First-principles data

Compound & Case & Functional & Remark & IR intensity per cell from the dynamic dipole normal to the surface [km/mol] \\
\hline
amorphous SiO2 surface carrying 4.1 × 10¹⁴ OH/cm² & band of the bend of OH bonded to Hf and Si (one mode per cell) at the reacting site before the step O-H* + O-Hf(OH)3* → (O)2Hf(OH)2* + H2O (earlier: HfCl4 binds at O-H and loses Cl as HCl, then H2O replaces the grafted group's Cl with OH, releasing HCl (three times)), cell area 1.5 nm² & rev-vdW-DF2 & not checked against measurements; one small patch, and a learned potential made the glass & 72 \\
bare silicon (001) surface with a 2×1 reconstruction & band of the antisymmetric Ge-H stretch of GeH2 bonded to two Ge (mixed with the Ge-H stretch of GeH2 bonded to Ge; one mode per cell) at the reacting site after the step Ge2H6(g) → Ge2H5* + H* (at the two atoms of one dimer (bare Ge and bare Ge)), cell area 2.4 nm² & rev-vdW-DF2 & not checked against measurements; the product may have lower forms & 0.1 \\